First-principles data

* amorphous In-Ga mixed oxide with a molar In-to-Ga ratio of 2:1, In atom (bonded to 6 O; 3.50 Å from the defect) at interstitial H (charge +1; as a hydroxyl; nearest metals In at 2.5 Å, In at 2.5 Å, In at 2.6 Å, In at 2.9 Å and Ga at 3.0 Å): DFT (r2SCAN) (remark: such values missed their lab check, which had only other elements; a learned potential made the glass) indium-115 quadrupolar coupling C_Q -242 MHz, quadrupolar asymmetry 0.62
* amorphous In-Ga mixed oxide with a molar In-to-Ga ratio of 1:2, In atom (bonded to 5 O at 2.07 to 2.25 Å), non-defective cell, melt-quench realization 7: HSE06 on r2SCAN geometries (remark: such values missed their lab check, which had only other elements; a learned potential made the glass) indium-115 quadrupolar coupling C_Q -139 MHz
* amorphous In-Zn mixed oxide with a molar In-to-Zn ratio of 2:1, In atom (bonded to 6 O at 2.14 to 2.25 Å), non-defective cell, melt-quench realization 7: DFT (r2SCAN) (remark: such values missed their lab check, which had only other elements; a learned potential made the glass) indium-115 quadrupolar coupling C_Q 143 MHz, quadrupolar asymmetry 0.64
* amorphous In-Ga-Zn oxide (In:Ga:Zn = 10:1:1), In atom (bonded to 6 O; 2.36 Å from the defect) at an O vacancy (charge +2; the missing O was bonded to 3 In; nearest metals In at 1.8 Å, In at 2.4 Å, In at 2.5 Å, In at 3.2 Å and In at 3.3 Å): DFT (r2SCAN) (remark: such values missed their lab check, which had only other elements; a learned potential made the glass) indium-115 quadrupolar coupling C_Q -257 MHz, quadrupolar asymmetry 0.80
* amorphous In-Zn mixed oxide with a molar In-to-Zn ratio of 5:1, In atom (bonded to 6 O; to 5 O without the defect; 3.71 Å from the defect) at an O vacancy with one H 3.4 Å away (charge -1; as H on metal; the missing O was bonded to 3 In and 1 Zn; the metals nearest to the vacant site are In at 1.7 Å, In at 2.0 Å, In at 2.4 Å, In at 2.5 Å and Zn at 3.7 Å): LAK on r2SCAN geometries (remark: such values missed their lab check, which had only other elements; a learned potential made the glass; the structure isn't a minimum in HSE06; it may ionize in a larger cell; metals trap two of the electrons, and in HSE06 such forms are almost never as stable as charge +1) indium-115 quadrupolar coupling C_Q -333 MHz
* In₂O₃ in the amorphous state, In atom (bonded to 6 O; 2.78 Å from the defect) at interstitial H (charge +1; as a hydroxyl; nearest metals In at 2.6 Å, In at 2.6 Å, In at 2.6 Å, In at 2.7 Å and In at 2.8 Å): DFT (r2SCAN) (remark: such values missed their lab check, which had only other elements; a learned potential made the glass) indium-115 quadrupolar coupling C_Q -242 MHz, quadrupolar asymmetry 0.55
* amorphous phase of In-Ga-Zn-O with 3:2:1 cation stoichiometry, In atom (bonded to 5 O at 2.07 to 2.19 Å) (the lower in coupling of 2 such), non-defective cell, melt-quench realization 6: HSE06 on r2SCAN geometries (remark: such values missed their lab check, which had only other elements; a learned potential made the glass) indium-115 quadrupolar coupling C_Q -94 MHz
* amorphous phase of In-Ga-Zn-O with 2:3:1 cation stoichiometry, In atom (bonded to 5 O; to 6 O without the defect; 2.15 Å from the defect) at an O vacancy (charge +2; the missing O was bonded to 4 In; nearest metals In at 2.2 Å, In at 2.4 Å, In at 2.6 Å, Ga at 2.7 Å and In at 2.8 Å): LAK on r2SCAN geometries (remark: such values missed their lab check, which had only other elements; a learned potential made the glass) indium-115 quadrupolar coupling C_Q -316 MHz